Simulation summary

Within r²SCAN with HSE06 band edges, Se on P's site in β-CdP2 (space group P43212) (site 8b at 0.02 0.02 0.63, in the growth that favours it most) (remark: further charges may be stable) is found to have an E_form at the VBM (q = +1) of 0.40 eV, an E_form at the VBM (q = 0) of 1.98 eV and an E_form at the VBM (q = -1) of 3.54 eV.